Computed values

ZnHg3S2Te2 (No. 160) by vdW-DF2 (remark: without LO-TO splitting) → highest-frequency Γ mode without LO–TO splitting 228 cm-1
ScAlN2 (No. 160), -1% biaxial strain in the (11-20) plane by r2SCAN meta-GGA → c lattice constant 16.09 Å, theoretical density 3.373 g cm⁻³, mean NN distance 1.935 Å, shortest Sc–X distance (X in the first shell) 2.031 Å, longest Sc bond length in the first coordination shell 2.127 Å, strain along the (11-20) plane normal 0.760 %
Hf2Co (I4/mcm) by DFT (PBEsol) (remark: without LO-TO splitting) → highest-frequency Γ mode without LO–TO splitting 226 cm-1
Ga2NP (No. 115) by r2SCAN meta-GGA (remark: doubtful) → direction-averaged optical dielectric constant 8.373, isotropically averaged refractive index n(λ → ∞) 2.894